Simulation summary

At the PBEsol+SOC level, SrMgAu₂Ge₂ (No. 164) shows a density of states within about 0.2 eV of the Fermi level of 0.361 states/eV per atom.